monoclinic Cd2Zn4S2TeSe3 (space group Cm, monoclinic), -1% [001] uniaxial strain; HSE06; volume per atom 24.7 Å³/atom
monoclinic Cd4SnSiO8 (space group P2/m, monoclinic), at a pressure of 3 GPa; r²SCAN; volume per atom 11.7 Å³/atom
orthorhombic Al2TaN3O (space group Immm, orthorhombic); r²SCAN; volume per atom 12.0 Å³/atom
YRu2Cu3 (space group P6/mmm); PBEsol; stiffness matrix element C33 313.9 GPa; stiffness matrix element C44 69.33 GPa; Poisson's ratio (Voigt–Reuss–Hill average) 0.328; polycrystalline longitudinal sound velocity 5.284 km/s; polycrystalline shear wave velocity 2.676 km/s; Debye temperature from elastic constants 362.6 K
monoclinic Mg2HgZnS4 (space group Cm, monoclinic), in the unit cell of Cd2HgZnS4; r2SCAN0; calculated E_gap 3.09 eV
orthorhombic MgNbO3 (space group Cmcm, orthorhombic); r²SCAN; volume per atom 15.3 Å³/atom
tetragonal TiNb4C4 (space group I4/m, tetragonal), -1% [110] uniaxial strain; r²SCAN; average DOS within approximately ±0.2 eV of the Fermi level 0.440 states/eV per atom; E(ε) − E(0) 1.474 meV/atom; uniaxial stress σ (positive in tension) -3.983 GPa
cubic RuCuPtAl (space group F-43m, cubic); PET-OMat-S (machine-learned potential); volume per atom 14.1 Å³/atom
tetragonal Pt6AgAu (space group P4/mmm, tetragonal), -1.5% isotropic strain within the (001) plane; r²SCAN; average DOS within approximately ±0.2 eV of the Fermi level 0.898 states/eV per atom; average in-plane stress (tensile positive) -3.433 GPa
orthorhombic Fe5PdNi6 (space group Cmmm, orthorhombic), -3% [100] uniaxial strain; PBEsol; a-axis lattice constant 3.426 Å; unit-cell parameter b 10.80 Å; c lattice constant 7.174 Å; density ρ 9.226 g/cm3; average nearest-neighbor distance 2.451 Å; shortest center-to-vertex distance in the Ni coordination polyhedron 2.422 Å
27H-silicon carbide, +1% isotropic strain within the (0001) plane; HSE06; calculated E_gap 2.82 eV [experiment: unstrained SiC (phase not stated): band gap = 2.3 eV (298 K, one of two polymorphs)]
tetragonal LiHg2TlS4 (space group I-42m, tetragonal); r2SCANh; calculated E_gap 1.32 eV